DFT results

tetragonal InNi5V (P4/mmm)
functional: r2SCAN
In 5p electron count per atom (filled states): 2.4
DOS-weighted average of E − E_F over occupied In 5p states: -3.31 eV